compound & symmetry & method & remark & result \\
\hline
CdZnSe2 & Pmn21 & r²SCAN and r²SCAN+rVV10 & signs depend on the cell's orientation & linear electrooptic coefficient r33 (ionic term) 0.48 pm/V; linear electrooptic coefficient r13 (ionic term) -0.42 pm/V; linear electrooptic coefficient r23 (ionic term) -0.39 pm/V; linear electrooptic coefficient r51 (ionic term) -0.33 pm/V; linear electrooptic coefficient r42 (ionic term) -0.26 pm/V \\
Li6AsS5I & Cc & DFT (r2SCAN) & signs depend on the cell's orientation & linear electrooptic coefficient r33 (ionic term) 1.49 pm/V; linear electrooptic coefficient r13 (ionic term) -1.16 pm/V; linear electrooptic coefficient r21 (ionic term) 1.00 pm/V; linear electrooptic coefficient r11 (ionic term) -1.13 pm/V; linear electrooptic coefficient r51 (ionic term) -0.52 pm/V; linear electrooptic coefficient r62 (ionic term) 0.35 pm/V \\
BaSiTeO6 & P312 & DFT (r2SCAN) & signs depend on the cell's orientation & linear electrooptic coefficient r22 (ionic term) 0.39 pm/V; linear electrooptic coefficient r41 (ionic term) 0.20 pm/V \\
InCu2BS4 & I-4 & DFT (r2SCAN) & signs depend on the cell's orientation & linear electrooptic coefficient r51 (ionic term) -0.03 pm/V; linear electrooptic coefficient r13 (ionic term) -0.33 pm/V; linear electrooptic coefficient r41 (ionic term) 1.25 pm/V; linear electrooptic coefficient r63 (ionic term) 0.17 pm/V \\